amorphous InGaZnO4 of low density (5.53 g/cm³), Ga atom (neighbours O at 1.83, 1.92 and 1.92 Å; H at 1.53 Å; nearest metal Ga at 2.73 Å; 1.53 Å from the defect) at interstitial H (charge -1; as H on metal; nearest metals Ga at 1.5 Å, Ga at 2.5 Å, Zn at 2.8 Å, Ga at 3.3 Å and Ga at 3.4 Å) by HSE06 on r2SCAN geometries (remark: such values missed their lab check; a learned potential made the glass; usually not the lowest form at this charge; includes a lasting rearrangement of the glass) -> ⁷¹Ga NMR quadrupolar coupling parameter C_Q 30.1 MHz, ηQ 0.85
amorphous indium gallium zinc oxide with an atomic ratio of In:Ga:Zn = 3:2:1, Ga atom (neighbours O at 1.81, 1.85 and 1.89 Å; H at 1.61 Å; nearest metal Ga at 3.19 Å; 1.61 Å from the defect) at an O vacancy holding two H (charge +2; as one H on metal and a hydroxyl; the missing O was bonded to 2 In, 1 Ga and 1 Zn; nearest metals Ga at 1.9 Å, Zn at 2.4 Å, In at 2.7 Å, In at 3.0 Å and In at 3.7 Å) by LAK on r2SCAN geometries (remark: such values missed their lab check; a learned potential made the glass) -> ⁷¹Ga NMR quadrupolar coupling parameter C_Q 20.1 MHz, ηQ 0.52
amorphous In-Ga oxide (In:Ga = 1:2), Ga atom (bonded to 4 O; to 5 O without the defect; 2.11 Å from the defect) at an O vacancy (charge +2; the missing O was bonded to 4 Ga; nearest metals Ga at 2.1 Å, Ga at 2.1 Å, Ga at 2.1 Å, Ga at 2.2 Å and Ga at 3.3 Å) by LAK on r2SCAN geometries (remark: such values missed their lab check; a learned potential made the glass) -> ⁷¹Ga NMR quadrupolar coupling parameter C_Q 18.1 MHz
amorphous gallium zinc oxide with an atomic Ga:Zn ratio of 5:1, Ga atom (bonded to 4 O at 1.81 to 1.85 Å), defect-free, quenched sample 2 by r2SCAN with semicore states (remark: such values missed their lab check; a learned potential made the glass) -> ⁷¹Ga NMR quadrupolar coupling parameter C_Q 13.2 MHz
amorphous Ga₂O₃, Ga atom (bonded to 4 O at 1.85 to 1.93 Å), defect-free, quenched sample 3 by r2SCAN with semicore states (remark: such values missed their lab check; a learned potential made the glass) -> ⁷¹Ga NMR quadrupolar coupling parameter C_Q 27.4 MHz
amorphous indium gallium zinc oxide with an atomic ratio of In:Ga:Zn = 3:1:2, Ga atom (bonded to 4 O; 2.97 Å from the defect) at interstitial H (charge +1; as a hydroxyl; nearest metals Zn at 2.5 Å, In at 2.7 Å, Ga at 2.8 Å, Ga at 3.0 Å and In at 3.1 Å) by r2SCAN (remark: such values missed their lab check; a learned potential made the glass; the structure isn't a minimum in HSE06) -> ⁷¹Ga NMR quadrupolar coupling parameter C_Q 13.5 MHz, ηQ 0.32
amorphous indium gallium oxide with an atomic In:Ga ratio of 1:5, Ga atom (bonded to 4 O; 3.07 Å from the defect) at interstitial H (charge -1; as a hydroxyl; nearest metals Ga at 2.6 Å, Ga at 2.6 Å, In at 2.8 Å, Ga at 3.1 Å and Ga at 3.1 Å) by r2SCAN (remark: such values missed their lab check; a learned potential made the glass; metals trap two of the electrons, and in HSE06 such forms are almost never as stable as charge +1) -> ⁷¹Ga NMR quadrupolar coupling parameter C_Q -5.8 MHz, ηQ 0.40
amorphous indium gallium zinc oxide with an atomic ratio of In:Ga:Zn = 1:3:2, Ga atom (bonded to 4 O at 1.80 to 1.88 Å) (the higher in coupling of 2 such), defect-free, quenched sample 5 by r2SCAN with semicore states (remark: such values missed their lab check; a learned potential made the glass) -> ⁷¹Ga NMR quadrupolar coupling parameter C_Q 18.8 MHz